non-crystalline InGaZnO4 formed by cooling at 270 kelvin per picosecond, O atom (bonded to 2 In, 1 Ga and 1 Zn; 3.39 Å from the defect) at an O vacancy holding two H (charge 0; as two H on metals; the missing O was bonded to 2 In, 1 Ga and 1 Zn; nearest metals Ga at 1.8 Å, In at 2.2 Å, In at 2.3 Å, Zn at 2.3 Å and In at 3.6 Å) by r2SCAN meta-GGA (remark: such values missed their lab check; a learned potential made the glass) → ¹⁷O quadrupole coupling C_Q (eQV_zz/h) 0.76 MHz, quadrupolar asymmetry parameter ηQ 0.71